r²SCAN gives F bound to the Ta vacancy in Si2Ta [No. 180] (nearest neighbors of F: 2 Si) a q_Bader(F) of -0.94 e and a V_Bader(F) of 10.1 Å^3.

r²SCAN on r²SCAN+rVV10 geometries predicts that an F atom (bonded to P; F-P 1.58 Å; one of 2 alike) of gaseous phosphorus pentafluoride (PF5) (isolated, in vacuum) has a Bader charge on F in the ground state of -0.79 e and a Bader charge of F with the core hole (hole charge included) of 0.02 e.